First-principles data

| compound | system | functional | remark | solute contribution to the specific grain boundary resistance [fΩ m²] | RA product [fΩ m²] | ⟨R⟩, average electron reflection probability [%] | conductance per area from the Landauer formula [×10¹⁵ S/m²] |
|---|---|---|---|---|---|---|---|
| W at the Σ5 CSL twist boundary on the (001) plane of fcc Ir | substituting for Ir, 1.35 solute atoms per nm² | PBEsol + SOC + Landauer transport | the same calculation in r2SCAN missed its lab check on pure metals' clean boundaries; may not be converged | 0.058 | 0.669 | 56.3 | 0.8408 |